DFT results

Within HSE06//r²SCAN+rVV10, the reaction HCl(g) → HCl(surface, split or whole) on m-ZrO₂(1̄11), initially bare, θ(HCl) = 1.5 nm⁻² (1.33 nm² cell) (remark: not checked against measurements) is found to have a mean ΔE_rxn from zero up to this coverage of -1.77 eV and a coverage-averaged reaction energy, 0.8 nm⁻² → this coverage of -1.76 eV.
Within rev-vdW-DF2//r²SCAN+rVV10, the reaction HBr(g) → HBr(surface, split or whole) on HBr/Ge(100) at a coverage of 6.3 HBr per nm², starting from the clean p(2×2) buckled-dimer surface (1.28 nm² cell) (remark: r2SCAN+rVV10 missed its lab check on metals; a rebuilt layer, which a real surface needn't reach) is found to have a mean ΔE_rxn from zero up to this coverage of -1.15 eV and a coverage-averaged reaction energy, 4.7 nm⁻² → this coverage of -0.48 eV.
The reaction Cl(g) → Cl(surface) on initially bare Ni(111), after adsorbing 1.6 Cl per nm² (0.62 nm² cell) was studied in RPBE//r²SCAN+rVV10 (remark: r2SCAN+rVV10 missed its lab check), where its mean ΔE_rxn from zero up to this coverage equals -2.99 eV.
The reaction HCl(g) → HCl(surface, split or whole) on HCl/β-Ga₂O₃(010) (reconstructed, initially bare, HCl coverage 0.7 nm⁻²) (1.37 nm² cell) was studied in HSE06//r²SCAN+rVV10 (remark: not checked against measurements; a rebuilt layer, which a real surface needn't reach), where its mean ΔE_rxn from zero up to this coverage equals -2.07 eV.
The reaction HF(g) → HF(surface, split or whole) on HF/α-Al₂O₃(0001) adsorption system (2.9 molecules nm⁻², initially clean surface) (1.37 nm² cell) was studied in rev-vdW-DF2//r²SCAN+rVV10 (remark: not checked against measurements), where its mean ΔE_rxn from zero up to this coverage equals -2.21 eV and its coverage-averaged reaction energy, 0.7 nm⁻² → this coverage equals -2.18 eV.
Within RPBE//r²SCAN+rVV10, the reaction HF(g) → HF(surface, split or whole) on GaN(0001) after 1.0 HF per nm² adsorb on a surface having three Ga–OH and one Ga–H₂O per four top-layer Ga atoms (1.05 nm² cell) (remark: not checked against measurements; the polar slab has an unscreened field; the starting surface has a lower form) is found to have a mean ΔE_rxn from zero up to this coverage of -0.82 eV.
Within RPBE//r²SCAN+rVV10, the reaction 1/2 Cl2(g) → Cl(surface) on Cl-covered Cu(110) at a coverage of 2.8 Cl atoms/nm², starting from the clean surface (0.72 nm² cell) (remark: r2SCAN+rVV10 missed its lab check) is found to have a mean ΔE_rxn from zero up to this coverage of -1.84 eV and a coverage-averaged reaction energy, 1.4 nm⁻² → this coverage of -1.83 eV.
The reaction O(surface) + F2(g) → 2 F(surface) + 1/2 O2(g) on fluorinated rutile SnO2(110), with 4.7 terminal F and 4.7 bridging F per nm², after replacing 2.3 O per nm² by 2 F each (1.29 nm² cell) was studied in HSE06//r²SCAN+rVV10 (remark: not checked against measurements; a rebuilt layer, which a real surface needn't reach; sensitive to the slab's thickness), where its mean ΔE_rxn from zero up to this coverage equals -3.35 eV.
Within r²SCAN+rVV10, the reaction OH(surface) + 1/2 F2(g) → F(surface) + 1/2 O2(g) + 1/2 H2(g) on a-InGaZnO₄ with surface OH (rearranged structure) after OH → F exchange at 1.7 sites/nm² (1.16 nm² cell) (remark: not checked against measurements; one patch of a glass that a learned potential made) is found to have a mean ΔE_rxn from zero up to this coverage of -0.67 eV.
Within rev-vdW-DF2//r²SCAN+rVV10, the reaction 1/2 Cl2(g) → Cl(surface) on initially bare NiAl(110), after adsorbing 4.3 Cl per nm² (0.92 nm² cell) (remark: r2SCAN+rVV10 missed its lab check) is found to have a mean ΔE_rxn from zero up to this coverage of -1.92 eV and a coverage-averaged reaction energy, 1.1 nm⁻² → this coverage of -1.94 eV.
The reaction O(surface) + 1/2 S2(g) → S(surface) + 1/2 O2(g) on rearranged form of bare monoclinic HfO2(001), after replacing 5.7 O per nm² by S (1.05 nm² cell) was studied in r²SCAN+rVV10 (remark: not checked against measurements; a rebuilt layer, which a real surface needn't reach), where its mean ΔE_rxn from zero up to this coverage equals 1.59 eV.
The reaction Cl(g) → Cl(surface) on Cl-covered Ag(111) at a coverage of 10.4 Cl atoms/nm², starting from the clean surface (0.86 nm² cell) was studied in rev-vdW-DF2//r²SCAN+rVV10 (remark: r2SCAN+rVV10 missed its lab check; a rebuilt layer, which a real surface needn't reach), where its mean ΔE_rxn from zero up to this coverage equals -2.72 eV.